[r2SCAN-L] hexagonal MgYbGa₄ [P-6m2, no. 187], Ca substituting for Yb (Ca_Yb), 1 in 6 (remark: doubtful: it includes the strain energy of another functional's geometry): substitutional energy = 0.5 eV
[HSE] orthorhombic Ti₄Pt₃NiGe₄ [Amm2, no. 38], P substituting for Ge (P_Ge) (next to 4 Pt), 1 in 8 (remark: doubtful: it includes the strain energy of another functional's geometry): substitutional energy = 0.5 eV